{"formula": "SnGaZn5", "sg": "P4/mmm", "xc": "HSE06", "heat of formation [eV atom⁻¹]": 0.13}